Calculated properties

Q: What does r²SCAN give for Pb₂As₂O₇ in #5?
A: The formation energy is -1.4 eV per atom.

Task: estimate the r²SCAN result for AlReO₄ in #12.
Answer: formation energy -2.4 eV per atom

Task: estimate the r²SCAN result for BaHf(BO₃)₂ in #166.
Answer: formation energy -3.2 eV per atom

Q: What does r²SCAN give for BeO in P42/mnm?
A: The formation energy is -3.0 eV per atom.
Measurements on BeO (α, P63mc) find a formation enthalpy of -598.73 kJ/mol (298 K).

Q: What does r²SCAN give for Lu₂Fe₂Ga₁₁ in #139?
A: The formation energy is -0.2 eV per atom.

Q: What does r²SCAN give for LuCuSi in #186?
A: The formation energy is -0.7 eV per atom.

Task: estimate the r²SCAN result for Ti₂Ta₃N₆ in #12.
Answer: formation energy -1.5 eV per atom

Q: What does r2SCAN+rVV10 give for AgIn₅Po₈ in #5 (spin-unpolarized)?
A: The formation energy is -0.2 eV per atom.